Simulation summary

r2SCAN predicts that a Ga atom (bonded to 5 O; to 4 O without the defect; 2.51 Å from the defect) at interstitial H (charge -1; as a hydroxyl; nearest metals Ga at 2.5 Å, Ga at 2.5 Å, Ga at 2.5 Å, Ga at 2.6 Å and In at 2.8 Å) in amorphous ternary oxide containing indium and gallium in a mole ratio of 1 to 2 (remark: such values missed their lab check; a learned potential made the glass; metals trap two of the electrons, and in HSE06 such forms are almost never as stable as charge +1; includes a lasting rearrangement of the glass) has a ⁷¹Ga C_Q of 22.0 MHz and an asymmetry parameter η of the electric field gradient tensor of 0.61.
HSE06 on r2SCAN geometries predicts that a Ga atom (neighbours O at 1.87, 1.93, 1.96 and 2.05 Å; H at 1.63 Å; nearest metal Ga at 2.88 Å; 1.63 Å from the defect) at an O vacancy with one H 2.1 Å away (charge -1; as H on metal; the missing O was bonded to 3 Ga; the metals nearest to the vacant site are Ga at 1.5 Å, Ga at 1.7 Å, Ga at 2.5 Å, Ga at 3.5 Å and Zn at 3.5 Å) in amorphous ternary oxide containing gallium and zinc in a mole ratio of 5 to 1 (remark: such values missed their lab check; a learned potential made the glass; metals trap two of the electrons) has a ⁷¹Ga C_Q of 11.7 MHz and an asymmetry parameter η of the electric field gradient tensor of 0.79.
LAK on r2SCAN geometries predicts that a Ga atom (bonded to 4 O; 3.39 Å from the defect) at interstitial H (charge -1; as H on metal; nearest metals Ga at 1.7 Å, Ga at 1.9 Å, Ga at 2.8 Å, Ga at 3.2 Å and Ga at 3.3 Å) in amorphous Ga2O3 (remark: such values missed their lab check; a learned potential made the glass; usually not the lowest form at this charge) has a ⁷¹Ga C_Q of -15.1 MHz.
LAK on r2SCAN geometries gives a Ga atom (bonded to 4 O; 3.86 Å from the defect) at an O vacancy (charge +2; the missing O was bonded to 1 Ga and 3 Zn; nearest metals Ga at 2.1 Å, Zn at 2.7 Å, Zn at 2.8 Å, Zn at 2.9 Å and Ga at 3.2 Å) in amorphous ternary oxide containing gallium and zinc in a mole ratio of 1 to 1 (remark: such values missed their lab check; a learned potential made the glass; includes a lasting rearrangement of the glass) a ⁷¹Ga C_Q of -12.7 MHz.